- CePtNi3Pd [Imma]: GGA-PBEsol crystallographic density Dx 11.41 g/cm³, average distance from each atom to its closest neighbor 2.553 Å, a 8.105 Å, b-axis lattice constant 8.909 Å, c-axis lattice parameter 4.981 Å, mean bond length between the Ce site and its 18 nearest neighbours 3.136 Å